SiO2(101) (α-cristobalite, 4.9 single silanols/nm²), band of the bend of OH bonded to Si (mixed with the Si-O stretch of OH bonded to Si; 2 modes per cell) at the reacting site before the step O-SiMe3* + GaMe3 → O-GaMe2* + SiMe4 (earlier: SiMe3(NMe2) binds at O-H and loses NMe2 as HNMe2), 1.6 nm² supercell; r2SCAN+rVV10; share of the named motion in the band 43 %